DFT-r2SCAN gives Tl2HgZnF6 (R-3) (gap: HSE06, wavelength: 589, thickness: 500) a calculated Kane energy at the minimum direct band gap of 0.00 eV.

r2SCAN+rVV10 predicts that BaPb(CO3)2 (Pm) (gap: HSE06, wavelength: 589, thickness: 500) has a calculated Kane energy at the minimum direct band gap of 0.04 eV.

r2SCAN+D4 gives Y2CdSeS3 (R-3m) (gap: HSE06, wavelength: 589, thickness: 500) a calculated Kane energy at the minimum direct band gap of 0.46 eV.

DFT-r2SCAN predicts that CsPH2 (P2_1/m) (gap: G0W0, wavelength: 589, thickness: 500) has a calculated Kane energy at the minimum direct band gap of 0.26 eV.

r2SCAN+U predicts that FeO (C2/m) (gap: HSE06, wavelength: 589, thickness: 500) has a calculated Kane energy at the minimum direct band gap of 0.00 eV.

r2SCAN+rVV10 predicts that Ag4(AsO4)Cl (P2_1) (gap: HSE06, wavelength: 589, thickness: 500) has a calculated Kane energy at the minimum direct band gap of 0.00 eV.

DFT-r2SCAN predicts that Cs3PO3S (P2_1/m) (gap: HSE06, wavelength: 589, thickness: 500) has a calculated Kane energy at the minimum direct band gap of 0.54 eV.

r2SCAN+rVV10 gives TlSbTe2 (R-3m) (gap: HSE06, wavelength: 589, thickness: 500) a calculated Kane energy at the minimum direct band gap of 0.85 eV.

r2SCAN+rVV10 predicts that CsAuSe3 (C2/c) (gap: HSE06, wavelength: 589, thickness: 500) has a calculated Kane energy at the minimum direct band gap of 0.35 eV.

DFT-r2SCAN predicts that GeMo2Si3N8 (P3m1) (gap: HSE06, wavelength: 589, thickness: 500) has a calculated Kane energy at the minimum direct band gap of 0.00 eV.

r2SCAN+rVV10 predicts that Cs4Sn2I7Br5 (Pm) (gap: HSE06, wavelength: 589, thickness: 500) has a calculated Kane energy at the minimum direct band gap of 0.08 eV.

r2SCAN+U gives Li2FeO3 (Fdd2) (gap: HSE06, wavelength: 589, thickness: 500) a calculated Kane energy at the minimum direct band gap of 0.03 eV.

r2SCAN+rVV10 gives SrCuSF (P4/nmm) (gap: HSE06, wavelength: 589, thickness: 500) a calculated Kane energy at the minimum direct band gap of 1.52 eV.

r2SCAN+rVV10 gives Cs2LiAlSb2 (Ibam) (gap: HSE06, wavelength: 589, thickness: 500) a calculated Kane energy at the minimum direct band gap of 0.00 eV.

r2SCAN+rVV10 gives InPaO4 (C2/c) (gap: HSE06, wavelength: 589, thickness: 500) a calculated Kane energy at the minimum direct band gap of 0.12 eV.

r2SCAN+rVV10 predicts that ZrSe2S (P2_1/m) (gap: HSE06, wavelength: 589, thickness: 500) has a calculated Kane energy at the minimum direct band gap of 0.00 eV.